ScPdAu4, (010) film, about 9 Å thick (on the ordered crystal's own axes) by GGA-PBEsol => average DOS within approximately ±0.2 eV of the Fermi level 0.506 states/eV per atom
Hg1 Pb7 Te8 in Pmmm, point defect Se(Te) (site 1 of 5), 1 of 16 replaced by r2SCAN meta-GGA => lattice constant a 4.569 Å, unit cell dimension b 6.485 Å, c-axis lattice parameter 18.22 Å, average distance from the dopant site to its 6 nearest neighbors 3.146 Å, volume change per atom -1.039 %
Zr6PtPd in I4/mmm, (100) surface, 9.3 Å film by HSE06 hybrid DFT => calculated band gap 0.00 eV
Al8 Hf1 Mn4 Sc1 in P4/mmm by HSE06 hybrid DFT (remark: doubtful: it includes the strain energy of another functional's geometry) => energy relative to the composition-weighted average of ScMn₂Al₄ and HfMn₂Al₄ in their I4/mmm forms 7.424 meV atom⁻¹
C3 Cr2 Ti2 in C2/m by mBEEF (remark: doubtful: it includes the strain energy of another functional's geometry) => heat of formation -0.44 eV/atom
Ba1 Nb5 O8 in P4/m, neutral point defect Arᵢ, 28 atoms per supercell by r2SCAN+D3(BJ)-ATM => average DOS within approximately ±0.4 eV of the Fermi level 0.168 states/eV per atom
Cd1 S3 Se1 Zn3 in P3m1, neutral point defect Va(Zn) (next to 4 S), 32 atoms per supercell by TM => calculated largest eigenvalue gap in the neighborhood of the Fermi level 1.599 eV, calculated E_gap (HOMO-LUMO) 0.000 eV
PdAl4Si in I41/amd, (110) surface, 8.4 Å film by DFT-LDA => electron work function 4.41 eV
Al1 Ga4 P1 Sb4 in Imm2, (100) face, 8.5 Å slab by r2SCAN meta-GGA => ionisation energy 4.78 eV
Bi1 P1 Sr2 Zn1 in P2₁/m, (010) face, 6.7 Å slab by r2SCAN meta-GGA => surface energy per unit area 0.77 J m⁻²
As3 B4 Ga2 Sb3 in P3m1, point defect Al(B) (site 3 of 4), 1 of 12 replaced by r2SCAN meta-GGA => lattice constant a 3.803 Å, c-axis lattice parameter 18.73 Å, average distance from the dopant site to its 4 nearest neighbors 2.551 Å, volume change per atom 3.336 %
ordered Ta₀.₈Nb₀.₂Ir in P4/mmm, point defect Ti(Ta) (site 2 of 2), 1 of 16 replaced by GGA-PBEsol => energy of substitution -0.36 eV
Al1 Co2 Sb1 Ta2 in I-42d by LDA (VWN) (remark: doubtful) => electron effective mass m* 1.18 m_0
Cu1 Rh1 in P4/nmm, neutral point defect Cu(Rh), 32 atoms per supercell by rev-vdW-DF2 => average DOS within approximately ±0.4 eV of the Fermi level 0.968 states/eV per atom
Co2 La1 Y1 in Amm2, (010) face, 4.0 Å slab by r2SCAN meta-GGA => surface energy per unit area 0.93 J m⁻²
La3 Pd1 in Pnma, (100) face, 3.6 Å slab by HISS => calculated band gap 0.00 eV